| Crystal | Symmetry | System | Functional | Calculated band gap [eV] |
|---|---|---|---|---|
| In₃P₂Sb (100) | I-4m2 | 8.6 Å film | LDA | 0.60 |